DFT results

According to GW (G0W0 from HSE06), SnGeO<sub>4</sub> (No. 65) (biaxial ε<sub>∥</sub> = -1.2%, (100) plane) has a theoretical smallest direct gap of 4.018 eV.

According to SCAN, CaWSe4 (P2/c) has a theoretical smallest direct gap of 0.536 eV.

According to r²SCAN, Cs<sub>3</sub>SbF<sub>6</sub> (No. 146) has a theoretical smallest direct gap of 5.065 eV.

At the SCAN0 level, Ag<sub>2</sub>ZnSiTe<sub>4</sub> (No. 82) shows a theoretical smallest direct gap of 2.399 eV.